Computed values

At the r2SCAN+rVV10 level, ZnF2 (101) on top of MgF2 (101), coincidence cell 3 shows a work of separation (WoS) of 1.81 J/m^2, a minimum interfacial distance of 1.98 Å and an interfacial dipole energy of 0.0835 eV.

At the DFT (r2SCAN) level, Na on Si(001) shows an interfacial energy of 0.353 J/m^2.

At the r2SCAN+rVV10 level, monolayer SnS2 on IrO2(110) shows an unrelaxed separation energy per unit area of 0.398 J/m^2, an interfacial spacing of 2.23 Å, a work function Φ of the contact of 6.02 eV and a vacuum level with the sheet relative to that without it of -0.161 eV.

At the r2SCAN+rVV10 with HSE06 band edges level, the KBr (110)/CdTe (110) heterointerface, coincidence cell 2 shows a ΔEv (KBr relative to CdTe) of -2.38 eV and a ΔEc (KBr relative to CdTe) of 1.84 eV.